Fe13Si2 [P-1], (010) surface by r²SCAN → E_surf 2.22 J/m^2
Zn2Co [Fm-3m, cubic], without spin polarization by r²SCAN → ρ_calc 7.30 g cm⁻³, E_coh per atom 2.16 eV per atom, D(E_F) 0.548 per eV per atom
niobium oxide phosphate [I-4m2, tetragonal] by DD-RSH-CAM with spin-orbit coupling → offset of the lowest direct gap above the band gap calculated with DD-RSH-CAM 0.46 eV
Cu6B12O25 [C2, monoclinic] by r²SCAN+U → total magnetic moment per atom 0.00 μ_B/atom
GaCuMn2 [I4/mmm, tetragonal] by r²SCAN → decomposition energy ΔE_d (compound minus competing phases) 42 meV per atom, D(E_F) 0.40 per eV per atom
Al2GaCuO5 [P3m1, trigonal] by r²SCAN → volume 9.9 Å^3/atom
W2Fe4MgBa5KRbO19 [P6_3mc, hexagonal] by r²SCAN → volume 14.6 Å^3/atom
Rh2GeS5 [P-1, triclinic] by r²SCAN+rVV10 → ρ_calc 4.92 g cm⁻³, decomposition energy ΔE_d (compound minus competing phases) 31 meV per atom, E_coh per atom 4.41 eV per atom
TaScFeO5 [P-1, triclinic] by r²SCAN+U → total magnetic moment per atom 0.00 μ_B/atom
Mo3Bi [C2/m] by r²SCAN+rVV10 → formation energy 0.03 eV per atom
Bi6Sn5Zn4Te [F-43m, cubic] by r²SCAN+rVV10 → bulk modulus B 43 GPa
silver indium disulfide [R-3m, rhombohedral], element: Ag by r²SCAN, harmonic → one-dimensional root-mean-square displacement of silver at 298 K from r2SCAN 0.148 Å
PtPdCo6 [P-6m2, hexagonal] by r²SCAN+DMFT at 600 K with a fixed double counting → percentage of magnetic-ion-derived states at the poorer edge of the DMFT gap E_g, reported as 0 if E_g is zero or set by a wide band 0.00 %
Ba3MoS6 [Cm] by r²SCAN → volume 28.0 Å^3/atom
ZnYbTlCl7 [P-1, triclinic] by r²SCAN → ρ_calc 3.90 g cm⁻³, decomposition energy ΔE_d (compound minus competing phases) 11 meV per atom, E_coh per atom 3.11 eV per atom
Ni2Ba3O5 [Immm, orthorhombic] by r²SCAN+U → calculated minimum direct band gap 0.84 eV